DFT results

| crystal | case | method | remark | result |
|---|---|---|---|---|
| bare Cu(111) | reaction Ru(dmbd)(CO)3 → Ru(dmbd)(CO)2* + CO* (Ru(dmbd)(CO)3 = tricarbonyl(2,3-dimethylbutadiene)ruthenium) at a full inhibitor layer of butylphosphonic acid (bound by BuPO3H2 → PC4H10O3* + ½ H2; 5.4 per nm²), less one molecule per cell,, 1.48 nm² cell | rev-vdW-DF2//r2SCAN+rVV10 | not checked against measurements; a higher saddle may lie on the way; the inhibitors move aside, over an unknown barrier; the reference layer relaxed to a lower form; the top may be a constrained point on the way into the layer | transition-state energy (relative to the separated reactants) 2.28 eV |
| reaction Ni(PF3)4(g) + SiCl4(g) + 2 H2(g) → NiSi(s) + 4 PF3(g) + 4 HCl(g) | - | rev-vdW-DF2 | this method missed its lab check, putting depositions too far uphill | electronic reaction energy 3.85 eV; reaction free energy with each gas at 1 bar (200 °C) 0.56 eV; reaction free energy with each gas at 1 bar (300 °C) -0.07 eV; reaction free energy with each gas at 1 bar (400 °C) -0.70 eV |
| the gas-phase dissociative ionization e⁻ + tBuCHO → (CH3)2CCHO⁺ + CH3 + 2 e⁻ | parent molecule: 2,2-dimethylpropanal | B2GP-PLYP-D3(BJ)//ωB97X-D3(BJ) | this method's mean absolute error is over its lab check's limit | thermochemical threshold energy at 0 K 11.29 eV |
| reaction Mo(CH2CHCH2)Cp(CO)2* + O* → Mo(CH2CCH2)Cp(CO)2* + OH* on Mo(111) | - | RPBE//rev-vdW-DF2 | - | activation barrier from the separately adsorbed reactants 0.74 eV |
| monoclinic (P21/c) Hf0.5Zr0.5O2 with Pb on 6.25% of the cation sites and compensating vacancies on 3.12% of the O sites | stress-free, one quasi-random Hf15Zr15Pb2O62 cell | r2SCAN+rVV10 | not checked against measurements | mean optical permittivity 4.90 |
| amorphous La2O3 on amorphous SiO2 | Si atom (bonded to 4 O at 1.61 to 1.66 Å; 0.9 Å into the amorphous SiO2 from the interface) in a stack | r2SCAN ΔSCF on HSE06 geometries | atoms' shifts narrowly missed their lab check; one small model of the interface; the frozen core made Si's shifts 12% too large in test molecules | core-level Si 2p binding-energy shift (relative to the mean line inside the amorphous SiO2) -1.10 eV |
| clean (0001) surface of rhenium | etch step HF(g) → F (on 3 Re) + H (on 3 Re) (HF breaking its H-F bond), 1.05 nm² surface cell | RPBE//r2SCAN+rVV10 | not checked against measurements | adsorption energy before reaction (negative if bound) 0.05 eV; reaction energy (from the separated reactants to the product) -0.68 eV |
| clean TiN(100) | surface Ti atom (bonded to H and 5 N; 0.1 Å above the adsorbate-free surface's top heavy atom) beside reacted HCl (split into Cl (on Ti) and H (on Ti)), coverage 0.86 × 10¹⁴ cm⁻² | r2SCAN+rVV10 | other products may be lower | bond length Ti-H 1.75 Å; shortest bond length Ti-N 2.12 Å; longest bond length Ti-N 2.23 Å |
| sinoite (disilicon dinitride oxide) | silicon vacancy defect (Vac_Si), charge 0, atom: Si with 1 O at 1.65 Å, 2 N at 1.74 to 1.78 Å and 1 Si at 2.49 Å, 1.5 Å from the defect | r2SCAN meta-GGA | the vacancy's electrons may be shared out unevenly | Bader charge of Si (ground state) 2.34 e; change in the Bader charge of Si (from the perfect crystal) -0.79 e |
| amorphous HfO2 layer between (001)-oriented TaN electrodes with an additional 4.8 oxygen atoms per square nanometre | Ta atom (bonded to 3 O at 1.99 to 2.12 Å and 5 N at 2.19 to 2.52 Å; bonded to the added O; 0.5 Å outside the electrode's outer plane) at interstitial O (2.2 Å into the amorphous HfO2 from the electrode's outer plane) in a stack | r2SCAN meta-GGA | one small model of the interface; the stack has a lower, rebuilt form | Bader charge of Ta (ground state) 2.61 e |
| gas-phase reaction cyclo[CH2CH2CH2CH2CHCH] → chd + H2 | chd: 1,3-cyclohexadiene | rev-vdW-DF2//PBE0-D3(BJ) | the same calculation in ωB97M-V missed its lab check on main-group barriers | activation enthalpy at 298 K (one step) 215.1 kJ/mol |
| single K adatom on free-standing graphene containing a reconstructed V2(555-777) divacancy | - | RPBE on r2SCAN+rVV10 geometries | the same calculation in r2SCAN+rVV10 missed its lab check | binding energy (at its deepest site, against the free atom, positive if bound) 2.00 eV; energy relative to the free atom (at the transition state for passing through) 9.93 eV; energy relative to an adatom on the pristine sheet (at its deepest site) -1.11 eV; energy relative to an adatom on the pristine sheet (at the transition state for passing through) 10.82 eV |